[r2SCAN] WMnP2 in P-3m1, #164: maximum on-site magnetic moment = 2.52 μB, spontaneous magnetization = 0.00 T, abs((N_↑ − N_↓)/(N_↑ + N_↓)) at EF = 0.0 %, magnetic energy difference ΔE = E_other − EFM (lowest-energy other order) = -30 meV per magnetic atom
[vdW-DF-cx] zavaritskite (bismuth oxyfluoride): net magnetization = 0.00 μB/atom
[r2SCAN] Th2Ni2SnBi in P-4m2, #115: theoretical density = 10.49 g cm⁻³, decomposition energy (negative if stable) = 45 meV per atom, E_coh per atom = 5.11 eV atom⁻¹, total density of states (TDOS) at EF = 0.52 per eV per atom
[phonons alone in r²SCAN, at 300 K] MgAuSb in F-43m: r2SCAN electron mean free path at room temperature = 22.5 nm